Simulation summary

O vacancy with 2 N in place of 2 O beside it near the interface of orthorhombic Hf0.5Zr0.5O2(100) on amorphous Al2O3, 0.0 Å into the amorphous Al2O3 from interface 1; hybrid DFT (HSE06) (remark: one site in one model; shallow levels aren't counted; involves a charge at which two N have bonded as N2 or its anion; the defect moves or rebonds away from this site; a nearby site is lower; a lower state of another sort isn't counted; includes a wider rearrangement of the stack; its depth differs with its charge); equilibrium defect charge state for E_F at the orthorhombic Hf0.5Zr0.5O2 VBM 6 e; thermodynamically stable charge state at E_F = E_CBM of orthorhombic Hf0.5Zr0.5O2 -2 e